Calculated properties

[r²SCAN+rVV10] AuTa2S6 (space group C2/m): ε2 at 3 eV excluding the intraband (Drude) term = 7.7, ε2 at 5 eV excluding the intraband (Drude) term = 9.2
[HSE06] ordered Rb0.5Na1.5AuSb (space group Pm): calculated bandgap = 0.77 eV
[r2SCAN] CuPtSbSe3 (space group P2_12_12_1): m*_DOS (electrons) = 0.67 m0, effective density of states in the conduction band at 300 K = 1.4e+19 per cm³, energy difference between the first and second conduction bands = 0.17 eV, mh* = 0.92 m0, hole density-of-states effective mass = 2.7 m0, hole effective density of states (Nv) at 300 K = 1.1e+20 per cm³
[r2SCAN] KRh2P2 (space group I4/mmm): interband ε2 averaged over 800–2500 nm = 7.7
[r2SCAN] Y2Pt4Zn3Ga (space group P-4m2): DOS at EF = 0.46 per eV per atom
[r²SCAN+U] Fe3(O2)4(PO4)2 (space group C2/m): NN O–O separation = 1.26 Å, shortest P–O distance = 1.52 Å, shortest Fe–O distance = 1.89 Å
[r2SCAN] NiCuSn2 (space group P21/m): real relative permittivity (n² − k²) at 633 nm = -8.5, imaginary relative permittivity (2nk) at 633 nm = 23
[r²SCAN+rVV10] K3Mg2PaSe6 (space group C2/m): volume per atom = 26.8 A^3/atom
[r²SCAN+U] BaLaNiO4 (space group I4mm): volume per atom = 13.9 A^3/atom
[HSE06] Ag2TcCl6 (space group R-3): calculated bandgap = 2.62 eV
[r2SCAN] ZrPdZn4 (space group P6/mmm) (remark: metallic, and in good metals electrons carry most of the heat): ratio of bulk modulus to shear modulus = 2.25, longitudinal sound velocity vL = 4.92 km/s, shear-wave speed cs = 2.60 km/s, average sound speed v_avg = 2.91 km/s, characteristic Debye temperature Θ = 348 K, minimum lattice contribution to the thermal conductivity = 0.91 W/mK
[r2SCAN] HfAg2Zn3 (space group P6/mmm): DOS at EF = 0.30 per eV per atom